DFT results

HSE gives a Si vacancy near the interface of SiO2 on 4H-SiC(11-20) (2.3 Å into the 4H-SiC from interface 1) (remark: one site in one model; the defect moves or rebonds away from this site; a broken-symmetry spin state; this method missed its lab check) a transition level above valence band of 4H-SiC (+1/0) of 1.86 eV and a transition level above valence band of 4H-SiC (0/-1) of 2.46 eV.